Simulation summary

Formula	Space group	Method	Remark	Result	measured
Fm-3m NaBr(110) on Imma Zn2SnO4(010) [spinel (110)]	-	r²SCAN+rVV10 with HSE06 band edges	-	valence band offset E_v(NaBr) − E_v(Zn2SnO4) -0.273 eV; conduction band offset E_c(NaBr) − E_c(Zn2SnO4) 2.25 eV	-
BaF2(111) on top of CsO(010)	-	r²SCAN+rVV10 with HSE06 band edges	-	valence band offset E_v(BaF2) − E_v(CsO) -4.99 eV; conduction band offset E_c(BaF2) − E_c(CsO) 0.615 eV	-
rhombohedral Ga2O3(01-12) on top of Si2N2O(110)	-	r²SCAN+rVV10 with HSE06 band edges	-	valence band offset E_v(Ga2O3) − E_v(Si2N2O) -1.05 eV; conduction band offset E_c(Ga2O3) − E_c(Si2N2O) -3.07 eV	-
AuIr on amorphous HfSiO4	-	r²SCAN	a learned potential made the glass	separated-electrode WF 4.99 eV; unrelaxed work of separation 0.354 J m⁻²	-
Bi4Si3O12(110) on top of Bi12GeO20(110)	-	r²SCAN+rVV10 with HSE06 band edges	-	valence band offset E_v(Bi4Si3O12) − E_v(Bi12GeO20) -0.580 eV; conduction band offset E_c(Bi4Si3O12) − E_c(Bi12GeO20) 0.883 eV	-
awaruite (Ni3Fe)	-	r²SCAN	-	magnetization M 1.33 Bohr magnetons per atom	saturation moment per atom = 1.2 μB (Cu3Au type, 0 K, ordered state)
Fm-3m KCl(110) on R-3m RbTbS2(10-14)	-	r²SCAN+rVV10 with HSE06 band edges	4f levels left out	valence band offset E_v(KCl) − E_v(RbTbS2) -2.21 eV; conduction band offset E_c(KCl) − E_c(RbTbS2) 1.26 eV	-
Hf5Ge3(10-10)/rhombohedral LaAlO3(10-14) stack	-	r²SCAN+rVV10	this method failed a lab check: work of separation	separation work 2.62 J m⁻²	-
Pd16S7(110)/NiSi(111) stack	-	r²SCAN+rVV10	-	separation work 3.33 J m⁻²; shortest nearest-neighbor distance across the interface 2.15 angstrom; contact potential difference 0.525 eV	-
scandium aluminum oxide (ScAl7O12)	R-3	HSE	-	calculated band gap E_g 6.42 eV	-
KI(100)/SrZn2P2(0001) stack	-	r²SCAN+rVV10	-	separation work 0.326 J m⁻²; shortest nearest-neighbor distance across the interface 2.91 angstrom; interface dipole Δ -1.04 eV	-
trigonal La2O3(0001) with an Ir(110) overlayer	-	r²SCAN+rVV10 with HSE06 band edges	this method failed a lab check: a barrier's change between two metals on one substrate	E_c − E_F at the interface 2.71 eV; E_F − E_v at the interface 2.57 eV	-